Calculated properties

| crystal | symmetry | system | theory | result |
|---|---|---|---|---|
| Co₃I₁₄Li₆ | P-1 | - | r2SCAN | maximum on-site magnetic moment 2.53 Bohr magnetons; saturation magnetisation μ_0M_s 0.00 T; energy gain of the FM state over the most stable alternative spin configuration -1 meV per magnetic atom |
| calcium oxyapatite (Ca₁₀O₂₅P₆) | - | - | G0W0@r2SCAN, before the exciton | calculated QP gap Eg (G₀W₀, no e–h interaction) 5.41 eV |
| EuLiN | P4₂/mmc | - | r2SCAN | ΔEf -0.77 eV atom⁻¹ |
| Ba2CrOsO6 | Fm-3m | transition: Curie | r2SCAN linear response, mean field | TC^MFA (linear response) 786 K |
| La₂O₅Te₂Ti₂ | I4/mmm | - | HSE06 | ΔEf -2.79 eV atom⁻¹ |
| AsLiN₂ | Pna2₁ | - | r2SCAN | ΔEf -0.25 eV atom⁻¹ |
| F₆Mn₂V | P4₂/mnm | - | r2SCAN | mean atomic volume 12.9 A^3/atom |
| vacancy-ordered double perovskite Rb2PbCl6 | Fm-3m | - | HSE06 | calculated smallest valence-to-conduction band separation at the same k-point 2.66 eV; ρ_calc 3.44 g/cc; decomposition energy (negative if stable) -38 meV/atom |